First-principles data

r2SCAN+rVV10+SOC gives C7H3F2Bi (space group P21/m) a volume per atom of 13.1 Å³ per atom.
DFT (LDA) gives Ti3Ir (space group P4/mmm) a polycrystalline shear wave velocity of 2.766 km s⁻¹ and a θ$_{D}$^el of 376.9 K. Measurements on Ti3Ir (A15, Pm-3n) find a Debye temperature of 238 K.
DFT (LDA) predicts that monoclinic CrCu$_{2}$Se$_{4}$ (space group C2) (remark: doubtful: it includes the strain energy of another functional's geometry) has a configurational energy (I$\bar{4}$2m ordering taken as zero) of 48.84 meV/atom.
r2SCAN+D3(BJ) predicts that triclinic C$_{18}$H$_{4}$Cl$_{4}$As$_{4}$S$_{4}$ (space group P$\bar{1}$) (under 0.5 GPa) has a lowest optical-branch frequency at the BZ center (negative for an imaginary mode) of 34.43 cm-1.